Formula & Symmetry & System & Functional & Remark & Result \\
\hline
gas-phase reaction Ta(NEt)(NH2)3 → Ta(NEt)(NH2)2 + NH2 & - & - & a collision-limit estimate on CCSD(T)//PBE0-D3(BJ) & not checked against measurements & maximum possible log10 k∞ at 200 °C, k∞ in s⁻¹ -28.4; maximum possible log10 k∞ at 300 °C, k∞ in s⁻¹ -20.4; maximum possible log10 k∞ at 400 °C, k∞ in s⁻¹ -14.8 \\
platinum & Fm-3m & cleavage through a sheet of interstitial H in the (111) plane, 3.72 H atoms/nm² (1 per 4 primitive in-plane cells), charge-neutral supercell, cleavage plane between atomic layers 2.27 Å apart, H in the crystal prior to cleavage & r2SCAN & a lower, probably false magnetic state was set aside & q_Bader(H) 0.04 e; nearest H–Pt separation 1.759 Å; expansion perpendicular to the sheet 0.11 Å \\